First-principles data

| Formula | System | Theory | e²qQ/h for ¹⁷O [MHz] | Integrated spin magnetization in the atom's Voronoi volume [electrons] |
|---|---|---|---|---|
| alpha-quartz SiO2 | (N(O) + Ge(Si)) complex, charge 0, spin 1/2, about C1 symmetry, nucleus: O with 2 Si at 1.60 to 1.61 Å, 2.66 Å from the atom with the most spin | r2SCAN on HSE06 geometries | -5.01 | 0.007 |